{"formula": "monoclinic InGa2Al2As5", "sg": "#8", "xc": "PBE", "length of lattice vector a [angstrom]": 21.41, "b [angstrom]": 4.120, "cell parameter along the c axis [angstrom]": 5.826, "density [g cm⁻³]": 4.585, "average distance from each atom to its closest neighbor [angstrom]": 2.499, "cell angle beta (conventional cell) [°]": 105.7}
{"formula": "AgCuNiSn", "sg": "F-43m", "xc": "PBEsol", "length of lattice vector a [angstrom]": 6.165}
{"formula": "B20 NiSi", "sg": "P213", "case": "Al substituting for Ni, 6.25% Al", "xc": "r2SCAN", "length of lattice vector a [angstrom]": 4.502, "average distance from the dopant site to its 7 nearest neighbors [angstrom]": 2.525, "lattice volume change on a per-atom basis [%]": 2.513}
{"formula": "trigonal In4Sb3As", "sg": "#156", "xc": "PBEsol", "length of lattice vector a [angstrom]": 4.526, "cell parameter along the c axis [angstrom]": 14.88}
{"formula": "InGa3SeS3", "sg": "P3m1", "xc": "PBE+D3(BJ)", "length of lattice vector a [angstrom]": 3.712, "cell parameter along the c axis [angstrom]": 15.78}
{"formula": "tetragonal Pb2TiSnO6", "sg": "#99", "case": "Ba substitutional on Pb (site 1 of 2), on 1 of 8 sublattice sites", "xc": "PBE", "length of lattice vector a [angstrom]": 3.889, "cell parameter along the c axis [angstrom]": 9.777, "average distance from the dopant site to its 4 nearest neighbors [angstrom]": 2.792, "lattice volume change on a per-atom basis [%]": 0.487}
{"formula": "WMo2AlN4", "sg": "P1", "xc": "PBE", "length of lattice vector a [angstrom]": 3.090, "b [angstrom]": 5.844, "cell parameter along the c axis [angstrom]": 6.350}
{"formula": "orthorhombic manganese phosphide", "xc": "PBE", "length of lattice vector a [angstrom]": 5.186, "b [angstrom]": 3.153, "cell parameter along the c axis [angstrom]": 5.842, "density [g cm⁻³]": 5.975, "average distance from each atom to its closest neighbor [angstrom]": 2.262, "minimum interatomic distance [angstrom]": 2.262, "measured": "a = 5.91 Å (oP8, on the paper's own axes), density = 5.71 g/cm³"}